A Zn atom (bonded to 4 O; 3.52 Å from the defect) at interstitial H (charge -1; as H on metal; nearest metals Zn at 1.6 Å, In at 1.8 Å, Zn at 2.4 Å, Zn at 2.9 Å and Zn at 3.1 Å) in amorphous In-Zn oxide (In:Zn = 1:2) was studied in r²SCAN (remark: not checked against measurements; a learned potential made the glass; usually not the lowest form at this charge; without the cell's charged background, about 0.2 eV higher per unit of positive charge; with the core hole its sign may differ), where its initial-state Zn 1s binding-energy shift (relative to its element's mean in the defect-free film) equals 0.00 eV and its initial-state Zn 1s binding-energy shift (relative to the same atom without the defect) equals -0.12 eV.